Simulation summary

| formula | case | functional | remark | ⁷¹Ga quadrupole coupling constant (C_Q) [MHz] | quadrupole asymmetry parameter η |
|---|---|---|---|---|---|
| amorphous form of Ga₂O₃ | Ga atom (bonded to 5 O; 2.98 Å from the defect) at an O vacancy (charge 0; the missing O was bonded to 3 Ga; nearest metals Ga at 1.4 Å, Ga at 1.8 Å, Ga at 2.2 Å, Ga at 2.8 Å and Ga at 3.0 Å) | DFT-r2SCAN | such values missed their lab check; a learned potential made the glass | 14.3 | 0.87 |
| a-In-Ga-O (cation ratio In:Ga = 1:1) | Ga atom (neighbours O at 1.84, 1.88 and 1.90 Å; H at 1.54 Å; nearest metal In at 3.02 Å; 1.54 Å from the defect) at an O vacancy with one H 3.7 Å away (charge -1; as H on metal; the missing O was bonded to 1 In and 2 Ga; the metals nearest to the vacant site are In at 1.5 Å, In at 2.0 Å, In at 2.4 Å, In at 3.3 Å and Ga at 3.3 Å) | HSE06 on r²SCAN geometries | such values missed their lab check; a learned potential made the glass; it may ionize in a larger cell; metals trap two of the electrons, and in HSE06 such forms are almost never as stable as charge +1 | -32.7 | 0.10 |